{"formula": "wurtzite aluminum nitride", "case": "pair made of a Ca-on-Al substitution and a Ca-on-Al substitution, charge 0, spin 1, about C1 symmetry, nucleus: Al with 4 N at 1.85 to 1.95 Å, 4.93 Å from the atom with the most spin", "xc": "PBEsol on HSE06 geometries", "remark": "the isotropic part lacks core polarization", "a_iso(²⁷Al) [MHz]": -7.12, "b(²⁷Al) = (A∥ − A_iso)/2 [MHz]": 0.31}
{"formula": "carbon (C)", "sg": "Fd-3m", "case": "pair made of a substitutional B atom and a substitutional Al atom, charge +1, spin 1/2, about Cs symmetry, nucleus: Al with 3 C at 1.80 to 1.84 Å and 1 B at 1.92 Å, part of the defect, 1.84 Å from the atom with the most spin", "xc": "r2SCAN on HSE06 geometries", "remark": "probably depends on the cell's size; the isotropic part lacks core polarization", "a_iso(²⁷Al) [MHz]": -30.2, "b(²⁷Al) = (A∥ − A_iso)/2 [MHz]": 13.6}
{"formula": "θ-aluminum oxide", "sg": "C2/m", "case": "pair made of an O vacancy and an O vacancy, charge +1, spin 1/2, on the O site with 3 Al at a mean 1.83 Å and the O site with 3 Al at a mean 1.79 Å, about C1 symmetry, nucleus: Al with 3 O at 1.77 to 1.82 Å, 2.62 Å from the atom with the most spin", "xc": "DD-PBE0 on HSE06 geometries", "remark": "this charge is never the stable one; the isotropic part lacks core polarization", "a_iso(²⁷Al) [MHz]": 129, "b(²⁷Al) = (A∥ − A_iso)/2 [MHz]": 8.03}